At the r²SCAN+rVV10 level, La,W-codoped polar orthorhombic Hf0.5Zr0.5O2 (Pca2₁) with 6.25% La and 3.12% W on the cation sites (fully relaxed Zr15Hf14La2WO64 supercell, one special quasi-random structure) shows a calculated density of 8.111 g/cm3 and an effective infrared-active mode frequency of 290 1/cm.
According to PBEsol, amorphous-phase Ti30Al45N25 (liquid-quenched) (remark: its elements have begun to separate, so it may depend on the cell's size; a learned potential made the glass) has a mass per unit volume of 3.63 g/cm3.
At the PBEsol level, amorphous-phase Ti36Al24N40 (liquid-quenched) (remark: a learned potential made the glass) shows a mass per unit volume of 4.01 g/cm3.
According to PBEsol, amorphous Ti60Si15N25 (melt-quenched) (remark: a learned potential made the glass) has a mass per unit volume of 4.64 g/cm3.
At the PBEsol level, amorphous Mo36Si24N40 (melt-quenched) (remark: a learned potential made the glass) shows a mass per unit volume of 6.26 g/cm3.
At the PBEsol level, randomly placed Ag atoms on Cu sites in Cu (Fm-3m) (12.0 per 100 lattice sites) shows a theoretical density of 9.54 g/cm3 and a volumetric strain with respect to the ideal crystal with an equal number of sites (error bar of at least 0.5 percentage points) of 6.5 %.
According to PBEsol, randomly placed Sn atoms on Rh sites in Rh (Fm-3m) (5.8 per 100 lattice sites) has a theoretical density of 12.5 g/cm3 and a volumetric strain with respect to the ideal crystal with an equal number of sites (error bar of at least 0.5 percentage points) of 2.5 %.
According to PBEsol, randomly placed Pt atoms on Co sites in CoSi2 (Fm-3m) (2.9 per 100 lattice sites, or 9% of the Co sites) has a theoretical density of 5.51 g/cm3 and a volumetric strain with respect to the ideal crystal with an equal number of sites (error bar of at least 0.5 percentage points) of 2.0 %.
At the PBEsol level, randomly placed V atoms on Al sites in nickel monoaluminide (NiAl) (Pm-3m) (defect concentration 24% on the Al sublattice, 11.8 per 100 sites overall, FM starting configuration) shows a theoretical density of 6.44 g/cm3 and a volumetric strain with respect to the ideal crystal with an equal number of sites (error bar of at least 0.5 percentage points) of 0.9 %.
At the PBEsol level, randomly placed Mg atoms on Si sites in nickel monosilicide (NiSi) (Pnma) (6.2 defects per 100 lattice sites, i.e. 12% of the Si sublattice) (remark: a cell changed shape, which a film might not allow) shows a theoretical density of 5.93 g/cm3 and a volumetric strain with respect to the ideal crystal with an equal number of sites (error bar of at least 0.5 percentage points) of 2.1 %.
At the rev-vdW-DF2 level, solid Tb(diglyme)(hfac)3 (molecular crystal, space group Pna21, 4 formula units per primitive cell) shows a calculated density of 1.983 g/cm3, a length of the shortest crystallographic axis of 11.154 Å, an intermediate lattice parameter of 12.377 Å and a maximum lattice parameter, max(a, b, c) of 22.187 Å.
According to r2SCAN, a-InSnO_x (In:Sn = 1:1) (remark: a learned potential made the glass; this method missed its lab check) has a density of 6.70 g/cm³.
According to r²SCAN+rVV10, monoclinic (P21/c) ZrO2 with La on 6.25% of the cation sites and Cl on 3.12% of the anion sites (stress-free, one quasi-random Zr30La2O62Cl2 cell) has a calculated density of 5.882 g/cm3 and an effective infrared-active mode frequency of 325 1/cm.